Simulation summary

formula	symmetry	system	theory	remark	result
Al3Sc	Pm-3m	P migration by the interstitial mechanism, under 1 bar each of PH3 and H2, as if the solution stayed dilute and no compound formed	RPBE + harmonic transition-state theory on rescaled r2SCAN geometries and vibrations	not checked against measurements	common logarithm of the permeability coefficient in atoms per metre per second at 100 °C -23.4; common logarithm of the permeability coefficient in atoms per metre per second at 400 °C -2.6; common logarithm of the permeability coefficient in atoms per metre per second at 800 °C 7.2
TaB2	P6/mmm	H migration by the interstitial mechanism, no tunneling, in the fastest direction, within the (001) plane, under 1 bar of H2, as if the solution stayed dilute and no compound formed	RPBE + harmonic transition-state theory on rescaled r2SCAN geometries and vibrations	not checked against measurements; the real crystal is probably full of vacancies, unlike this ideal one	common logarithm of the permeability coefficient in atoms per metre per second at 100 °C -23.2; common logarithm of the permeability coefficient in atoms per metre per second at 400 °C -4.4; common logarithm of the permeability coefficient in atoms per metre per second at 800 °C 4.3
tungsten (W)	#229	diffusion of interstitial C, P_CH4 = P_H2 = 1 bar, hypothetical dilute solution with compound formation suppressed	r2SCAN+rVV10 + harmonic transition-state theory on rescaled r2SCAN geometries and vibrations	the same calculation in r2SCAN missed its lab check on diffusivities	common logarithm of the permeability coefficient in atoms per metre per second at 100 °C -33.3; common logarithm of the permeability coefficient in atoms per metre per second at 400 °C -6.1; common logarithm of the permeability coefficient in atoms per metre per second at 800 °C 6.8
RuSi	Pm-3m	F migration by the interstitial mechanism, under 1 bar of F2, as if the solution stayed dilute and no compound formed	PBEsol + harmonic transition-state theory on rescaled r2SCAN geometries and vibrations	not checked against measurements	common logarithm of the permeability coefficient in atoms per metre per second at 100 °C -24.5; common logarithm of the permeability coefficient in atoms per metre per second at 400 °C -5.4; common logarithm of the permeability coefficient in atoms per metre per second at 800 °C 3.4
metallic rhodium (Rh)	#225	diffusion of interstitial N, P_NH3 = P_H2 = 1 bar, hypothetical dilute solution with compound formation suppressed	r2SCAN+rVV10 + harmonic transition-state theory on rescaled r2SCAN geometries and vibrations	the same calculation in r2SCAN missed its lab check on diffusivities	common logarithm of the permeability coefficient in atoms per metre per second at 100 °C -24.9; common logarithm of the permeability coefficient in atoms per metre per second at 400 °C -3.2; common logarithm of the permeability coefficient in atoms per metre per second at 800 °C 7.1
ScAl	#221	diffusion of interstitial H, over-barrier hopping only, P_H2 = 1 bar, extrapolated from the dilute limit, compound precipitation ignored	r2SCAN+rVV10 + harmonic transition-state theory on rescaled r2SCAN geometries and vibrations	not checked against measurements	common logarithm of the permeability coefficient in atoms per metre per second at 100 °C 13.0; common logarithm of the permeability coefficient in atoms per metre per second at 400 °C 15.9; common logarithm of the permeability coefficient in atoms per metre per second at 800 °C 17.3
Ti	P63/mmc	N migration by the interstitial mechanism, in the fastest direction, along [001], under 1 bar each of NH3 and H2, as if the solution stayed dilute and no compound formed	r2SCAN+rVV10 + harmonic transition-state theory on rescaled r2SCAN geometries and vibrations	the same calculation in r2SCAN missed its lab check on diffusivities; beyond the dilute limit, so only a formal value	common logarithm of the permeability coefficient in atoms per metre per second at 100 °C 40.2; common logarithm of the permeability coefficient in atoms per metre per second at 400 °C 33.0; common logarithm of the permeability coefficient in atoms per metre per second at 800 °C 29.9
OsAl	#221	diffusion of interstitial C, P_CH4 = P_H2 = 1 bar, hypothetical dilute solution with compound formation suppressed	RPBE + harmonic transition-state theory on rescaled r2SCAN geometries and vibrations	not checked against measurements	common logarithm of the permeability coefficient in atoms per metre per second at 100 °C -29.2; common logarithm of the permeability coefficient in atoms per metre per second at 400 °C -3.8; common logarithm of the permeability coefficient in atoms per metre per second at 800 °C 8.2
copper (Cu)	#225	diffusion of interstitial N, P_NH3 = P_H2 = 1 bar, hypothetical dilute solution with compound formation suppressed	RPBE + harmonic transition-state theory on rescaled r2SCAN geometries and vibrations	the same calculation in r2SCAN missed its lab check on diffusivities	common logarithm of the permeability coefficient in atoms per metre per second at 100 °C -26.6; common logarithm of the permeability coefficient in atoms per metre per second at 400 °C -3.8; common logarithm of the permeability coefficient in atoms per metre per second at 800 °C 7.0
ruthenium metal (Ru)	#194	diffusion of interstitial Cl, approximately isotropic, value for the fastest direction, HCl and H2 at 1 bar each, hypothetical dilute solid solution with no compound phases	r2SCAN + harmonic transition-state theory	not checked against measurements; the small cell strains the interstitial, raising its energy; the small cell strains the saddle, raising its energy	common logarithm of the permeability coefficient in atoms per metre per second at 100 °C -100.3; common logarithm of the permeability coefficient in atoms per metre per second at 400 °C -48.0; common logarithm of the permeability coefficient in atoms per metre per second at 800 °C -23.7
RhAl	Pm-3m	O migration by the interstitial mechanism, under 1 bar each of H2O and H2, as if the solution stayed dilute and no compound formed	RPBE + harmonic transition-state theory on rescaled r2SCAN geometries and vibrations	not checked against measurements	common logarithm of the permeability coefficient in atoms per metre per second at 100 °C -20.5; common logarithm of the permeability coefficient in atoms per metre per second at 400 °C -2.1; common logarithm of the permeability coefficient in atoms per metre per second at 800 °C 6.5
copper dialuminide (CuAl2)	#140	diffusion of interstitial Ar, along the fastest direction [001], Ar pressure of 1 bar, assuming a dilute solution and no compound formation	r2SCAN + harmonic transition-state theory	not checked against measurements; the small cell strains the interstitial, raising its energy; the small cell strains the saddle, raising its energy; one saddle of the network is mostly a move of host atoms, with an assumed prefactor	common logarithm of the permeability coefficient in atoms per metre per second at 100 °C -73.1; common logarithm of the permeability coefficient in atoms per metre per second at 400 °C -33.9; common logarithm of the permeability coefficient in atoms per metre per second at 800 °C -15.7
palladium (Pd)	#225	diffusion of interstitial H, over-barrier hopping only, P_H2 = 1 bar, extrapolated from the dilute limit, compound precipitation ignored	PBEsol + harmonic transition-state theory on rescaled r2SCAN geometries and vibrations	the same calculation in r2SCAN missed its lab check on activation energies; run without spin, though r2SCAN would give the crystal moments; beyond the dilute limit, so only a formal value	common logarithm of the permeability coefficient in atoms per metre per second at 100 °C 20.2; common logarithm of the permeability coefficient in atoms per metre per second at 400 °C 19.9; common logarithm of the permeability coefficient in atoms per metre per second at 800 °C 19.7
trinickel silicide (Ni3Si)	#221	diffusion of interstitial C, P_CH4 = P_H2 = 1 bar, hypothetical dilute solution with compound formation suppressed	r2SCAN+rVV10 + harmonic transition-state theory on rescaled r2SCAN geometries and vibrations	not checked against measurements	common logarithm of the permeability coefficient in atoms per metre per second at 100 °C -33.4; common logarithm of the permeability coefficient in atoms per metre per second at 400 °C -5.9; common logarithm of the permeability coefficient in atoms per metre per second at 800 °C 7.2
vanadium (V)	#229	diffusion of interstitial O, O2 atmosphere at 1 bar, treated as a dilute solid solution with no compound precipitation	r2SCAN + harmonic transition-state theory	this method missed its lab check on diffusivities; run without spin, though r2SCAN would give the crystal moments; beyond the dilute limit, so only a formal value	common logarithm of the permeability coefficient in atoms per metre per second at 100 °C 64.7; common logarithm of the permeability coefficient in atoms per metre per second at 400 °C 43.8; common logarithm of the permeability coefficient in atoms per metre per second at 800 °C 34.2
rhodium silicide (RhSi)	#62	diffusion of interstitial N, direction of maximum diffusivity [010], in N2 at 1 bar, extrapolated from infinite dilution, compound phases not considered	r2SCAN + harmonic transition-state theory	not checked against measurements	common logarithm of the permeability coefficient in atoms per metre per second at 100 °C -22.3; common logarithm of the permeability coefficient in atoms per metre per second at 400 °C -4.6; common logarithm of the permeability coefficient in atoms per metre per second at 800 °C 3.7
rhenium (Re)	#194	diffusion of interstitial H, direction of maximum diffusivity [001], in H2 at 1 bar, extrapolated from infinite dilution, quantum tunneling and compound phases not considered	PBEsol + harmonic transition-state theory on rescaled r2SCAN geometries and vibrations	the same calculation in r2SCAN missed its lab check on activation energies	common logarithm of the permeability coefficient in atoms per metre per second at 100 °C 11.6; common logarithm of the permeability coefficient in atoms per metre per second at 400 °C 15.0; common logarithm of the permeability coefficient in atoms per metre per second at 800 °C 16.5
platinum (Pt)	#225	diffusion of interstitial N, N2 atmosphere at 1 bar, treated as a dilute solid solution with no compound precipitation	RPBE + harmonic transition-state theory on rescaled r2SCAN geometries and vibrations	the same calculation in r2SCAN missed its lab check on diffusivities; run without spin, though r2SCAN would give the crystal moments	common logarithm of the permeability coefficient in atoms per metre per second at 100 °C -34.3; common logarithm of the permeability coefficient in atoms per metre per second at 400 °C -10.9; common logarithm of the permeability coefficient in atoms per metre per second at 800 °C 0.0
gold (Au)	#225	diffusion of interstitial O, P_H2O = P_H2 = 1 bar, hypothetical dilute solution with compound formation suppressed	r2SCAN+rVV10 + harmonic transition-state theory on rescaled r2SCAN geometries and vibrations	the same calculation in r2SCAN missed its lab check on diffusivities	common logarithm of the permeability coefficient in atoms per metre per second at 100 °C -33.1; common logarithm of the permeability coefficient in atoms per metre per second at 400 °C -9.0; common logarithm of the permeability coefficient in atoms per metre per second at 800 °C 2.3
nickel monoaluminide (NiAl)	#221	diffusion of interstitial B, P_B2H6 = P_H2 = 1 bar, hypothetical dilute solution with compound formation suppressed	r2SCAN+rVV10 + harmonic transition-state theory on rescaled r2SCAN geometries and vibrations	not checked against measurements; one hop wasn't confirmed by a DFT saddle, so a barrier may be higher; a lower path may have been missed	common logarithm of the permeability coefficient in atoms per metre per second at 100 °C -14.2; common logarithm of the permeability coefficient in atoms per metre per second at 400 °C 4.2; common logarithm of the permeability coefficient in atoms per metre per second at 800 °C 12.8
RuO2	P42/mnm	H migration by the interstitial mechanism, no tunneling, in the fastest direction, along [001], under 1 bar of H2, as if the solution stayed dilute and no compound formed	r2SCAN+rVV10 + harmonic transition-state theory on rescaled r2SCAN geometries and vibrations	not checked against measurements; run without spin, though r2SCAN would give the crystal moments	common logarithm of the permeability coefficient in atoms per metre per second at 400 °C 14.8; common logarithm of the permeability coefficient in atoms per metre per second at 800 °C 16.6
Ag	Fm-3m	F migration by the interstitial mechanism, under 1 bar each of HF and H2, as if the solution stayed dilute and no compound formed	r2SCAN + harmonic transition-state theory	not checked against measurements	common logarithm of the permeability coefficient in atoms per metre per second at 100 °C -6.7; common logarithm of the permeability coefficient in atoms per metre per second at 400 °C 4.3; common logarithm of the permeability coefficient in atoms per metre per second at 800 °C 9.5
molybdenum (Mo)	#229	diffusion of interstitial N, N2 atmosphere at 1 bar, treated as a dilute solid solution with no compound precipitation	RPBE + harmonic transition-state theory on rescaled r2SCAN geometries and vibrations	the same calculation in r2SCAN missed its lab check on diffusivities	common logarithm of the permeability coefficient in atoms per metre per second at 100 °C -4.9; common logarithm of the permeability coefficient in atoms per metre per second at 400 °C 5.3; common logarithm of the permeability coefficient in atoms per metre per second at 800 °C 10.1
Ti2N	P42/mnm	O migration by the interstitial mechanism, in the fastest direction, along [001], under 1 bar each of H2O and H2, as if the solution stayed dilute and no compound formed	RPBE + harmonic transition-state theory on rescaled r2SCAN geometries and vibrations	not checked against measurements; one saddle of the network is mostly a move of host atoms, with an assumed prefactor; beyond the dilute limit, so only a formal value	common logarithm of the permeability coefficient in atoms per metre per second at 100 °C 31.4; common logarithm of the permeability coefficient in atoms per metre per second at 400 °C 26.3; common logarithm of the permeability coefficient in atoms per metre per second at 800 °C 24.1